Calculated properties

Crystal & Symmetry & System & Method & Result \\
\hline
W$_{2}$Ni & I4/mcm & - & PBEsol+DMFT & largest long-lived d-shell local moment in the paramagnetic state 0.106 Bohr magnetons; maximum equal-time d-shell moment 1.095 Bohr magnetons; quasiparticle mass enhancement factor m*/m$_{b}$ 1.117 \\
Mg$_{3}$Cu$_{4}$S$_{5}$Se$_{2}$ & R3m & - & MACE-MPA-0 (machine-learned potential) & volume 21 Å3/atom \\
MgPt6Zn & Fm-3m & - & PBEsol & Hill shear modulus 89.36 GPa; E$_{Hill}$ 237.2 GPa; elastic stiffness c11 306.2 GPa; elastic stiffness c12 190.7 GPa; elastic stiffness c44 119.7 GPa; Poisson's ratio ν$_{H}$ in the Hill approximation 0.328 \\
ReAlB$_{4}$ & P6/mmm & - & HSE12s & volume 8 Å3/atom \\
GdCuO$_{2}$ & P6$_{3}$/mmc & at 1.5 GPa & PBEsol & minimum optical phonon frequency ω$_{min}$ at the Γ point (imaginary modes negative) 26.23 cm^-1 \\
Ca$_{3}$CdO$_{4}$ & Pm-3m & - & HSE06 & hole effective mass (harmonic mean over directions) 0.798 m_e \\
La$_{2}$Ir$_{3}$Ga & R-3m & - & PBEsol & density of electronic states g(E) within roughly 0.2 eV on either side of the Fermi level 0.514 states/eV per atom; Hill shear modulus 49.65 GPa; E$_{Hill}$ 135.0 GPa; elastic stiffness c11 262.3 GPa; elastic stiffness c12 91.96 GPa; elastic stiffness c13 116.1 GPa \\
Ga$_{5}$AlN$_{6}$ & Cmmm & +2% biaxial strain in the (001) plane, other dimensions held & optB88-vdW & calculated E$_{g}$ 0.5 eV \\